## amorphous In-Ga-Zn-O (In:Ga:Zn = 1:3:2), Ga atom (neighbours O at 1.82, 1.84, 1.84 and 1.86 Å; nearest metal Zn at 2.99 Å; 4.49 Å from the defect) at an O vacancy (charge +1; the missing O was bonded to 2 Ga and 2 Zn; nearest metals Zn at 1.6 Å, Ga at 1.8 Å, Ga at 2.3 Å, Zn at 2.4 Å and Ga at 3.4 Å)
HSE06 on r²SCAN geometries results
remark: not checked against measurements; a learned potential made the glass; this method's Ga and In couplings were 30 to 70% too small in two measured radicals; the isotropic part lacks core polarization; this form is never the stable one in HSE06
isotropic hyperfine parameter for ⁶⁹Ga: 42.6 MHz
⁶⁹Ga principal hyperfine coupling (smallest in magnitude): 40.4 MHz
intermediate-magnitude principal component of the gallium-69 hyperfine interaction: 40.7 MHz
largest-magnitude principal value of the ⁶⁹Ga hyperfine tensor: 46.7 MHz

## monoclinic HfO2 [P21/c], Re on Hf's site, net spin 0 μB at charge -3 and 1 μB at charge -4, in a metastable form at charge -3
HISS results
remark: one charge is never the lowest (negative U); a lower electronic state was found; such values missed their lab check
lattice relaxation energy in charge state -3, starting from the relaxed structure of charge state -4: 1.06 eV
Huang–Rhys factor for lattice relaxation after the charge-state change -4 → -3, evaluated in charge state -3: 27
ħΩ (charge -3, -3/-4 configuration coordinate): 33 meV
lattice relaxation energy in charge state -4, starting from the relaxed structure of charge state -3: 1.08 eV
Huang–Rhys factor for lattice relaxation after the charge-state change -3 → -4, evaluated in charge state -4: 27
ħΩ (charge -4, -3/-4 configuration coordinate): 33 meV

## an O vacancy holding one H in amorphous In-Ga-Zn oxide (In:Ga:Zn = 1:3:6)
HISS results
remark: a learned potential made the glass; not checked against measurements; leaves out levels buried in the valence band; some of its traps are shallow in r2SCAN, and may ionise in a larger cell
site-to-site spread (SD) of the occupied defect Kohn-Sham eigenvalue, charge state -1: 0.54 eV

## gas-phase reaction ZrCl(OH)3 → Zr(OH)3 + Cl
a collision-limit estimate on ωB97M(2)//PBE0-D3(BJ) results
remark: not checked against measurements
upper limit of log10 k∞ (k∞ in s⁻¹) at 200 °C: -38.2
upper limit of log10 k∞ (k∞ in s⁻¹) at 300 °C: -28.8
upper limit of log10 k∞ (k∞ in s⁻¹) at 400 °C: -22.2

## amorphous SiO₂ with 4.1 OH per 100 Å² of surface, tricarbonyl(trimethylenemethane)ruthenium adsorbed on a full inhibitor layer of (tert-butyl)(dimethylamino)dimethylsilane (bound by SiMe2(tBu)(NMe2) + H* → SiC6H15* + C2H7N; 2.1 per nm²), less one molecule per cell,, cell footprint 1.45 nm²
transition-state theory on r²SCAN+rVV10 results
remark: not checked against measurements; one patch of a glass that a learned potential made; the slab has a lower form; with estimated vibrations
Arrhenius desorption activation energy of the intact molecule at 250 °C: 0.55 eV
log10 of the prefactor of molecular desorption in s⁻¹ at 250 °C: 17.6
log10 of the molecular desorption rate constant in s⁻¹ at 150 °C: 11.0
log10 of the molecular desorption rate constant in s⁻¹ at 250 °C: 12.3
log10 of the molecular desorption rate constant in s⁻¹ at 350 °C: 13.1

## bare TiN(100) versus amorphous SiO2 with 4.1 OH per nm², initial uptake of bis(cyclopentadienyl)ruthenium after the inhibitor bis(dimethylamino)dimethylsilane (100 Pa; a layer with a one-molecule gap in each cell wherever it stays), precursor at 10 Pa
transition-state theory on rev-vdW-DF2//r²SCAN+rVV10 (no better than guessing on published processes) results
remark: this method missed its lab check on sticking probabilities; first steps on ideal surfaces, not a film's selectivity; one patch of a glass that a learned potential made; the limits are for a further step that takes 1 s or no time; the slab has a lower form; this approach missed its lab check on selectivity; uptake on SiO2 may be too high; uptake on TiN(100) is rough
lower end of the estimated range of log10 of the TiN(100) versus SiO₂ uptake-rate ratio at 150 °C: 12.9
lower end of the estimated range of log10 of the TiN(100) versus SiO₂ uptake-rate ratio at 250 °C: 10.6
upper limit of log10 of the uptake rate on TiN(100) over that on SiO₂ at 150 °C: 17.9
upper limit of log10 of the uptake rate on TiN(100) over that on SiO₂ at 250 °C: 14.7

## amorphous indium-zinc oxide (1:5 In:Zn), In atom (neighbours O at 2.08, 2.09, 2.13, 2.14 and 2.18 Å; nearest metal Zn at 2.85 Å; 5.18 Å from the defect) at an O vacancy holding one H (charge 0; as H on metal; the missing O was bonded to 2 In and 1 Zn; nearest metals In at 2.3 Å, Zn at 2.5 Å, Zn at 2.6 Å, In at 2.7 Å and In at 2.8 Å)
r²SCAN results
remark: a learned potential made the glass; the structure isn't a minimum in HSE06; this form is never the stable one in HSE06
s-channel spin population in the atom's projector augmented-wave sphere: 0.003 electrons
on-site p spin magnetisation within the PAW radius: 0.003 electrons
on-site d spin population (PAW sphere): 0.001 electrons

## SiO on the mixed aluminum/scandium-terminated Al₃Sc (111) surface
r²SCAN+rVV10//rev-vdW-DF2 results
remark: the same calculation in rev-vdW-DF2 missed its lab check on binding energies
G_ads (harmonic), 10 Pa, 200 °C: -1.78 eV
G_ads (harmonic), 10 Pa, 300 °C: -1.54 eV
G_ads (harmonic), 10 Pa, 400 °C: -1.30 eV

## C [Fd-3m], hydrogen–germanium complex (Hᵢ–Ge_{C}), ground-state structure at each charge state q
r²SCAN results
relaxation volume in charge state +1 with the Fermi level at the valence band maximum: 15.4 Å³
relaxation volume in charge state +1 with the Fermi level at the conduction band minimum: 16.3 Å³
lowest (most negative or least positive) strain derivative of the formation energy among defect orientations, (001) biaxial tension, charge state +1, Fermi level at the valence band maximum: -778 meV/%
upper bound over defect orientations of the formation energy change per unit tensile biaxial strain in the (001) plane, charge +1, Fermi level at VBM: -773 meV/%
rate of change of the formation energy with uniaxial-stress tensile strain along [110], q = +1, Fermi energy at the valence band edge, lowest value over orientations: -462 meV/%
maximum strain derivative of the defect formation energy over orientations, uniaxial tension along [110], charge state +1, Fermi level at the VBM: -301 meV/%

## gas-phase protolysis Si(CH3)3(N(CH3)2) + HI → SiI(CH3)2(N(CH3)2) + CH4
ωB97M-V//ωB97X-D3(BJ) results
remark: this method missed its lab check on activation energies
ΔH‡ (298 K, singlet path, vs. separated reactants): 107.0 kJ mol⁻¹

## t-phase Hf₀.₂₅Zr₀.₇₅O₂ (P42/nmc) with 3.12% Sr (cation-site basis) and 1.56% compensating O vacancies (O-site basis), fully relaxed, single Zr₂₄Hf₇SrO₆₃ SQS
r²SCAN results
remark: not checked against measurements; the tetragonal cell is distorted, and is tetragonal only on average
shortest lattice parameter of the pseudocubic cell: 5.110 angstrom
intermediate pseudo-cubic cell parameter: 5.112 angstrom
longest cell edge in the pseudocubic setting: 5.203 angstrom

## ZnEt2 adsorbed on 4H-SiC(0001), with one OH on each top Si atom, non-dissociative adsorption, θ = 0.56 nm⁻²
ωB97M-V//r²SCAN+rVV10 results
remark: not checked against measurements; an idealized termination
ΔE_ads (negative means binding): -0.53 eV